Computed values

Compound & Space group & Method & Result \\
\hline
Cs3Pb2F7 & Pc & hybrid DFT (HSE06) & calculated Eg 5.0 eV \\
SrSn3S4 & R3m & DFT (r2SCAN) & E_form -1.0 eV atom⁻¹ \\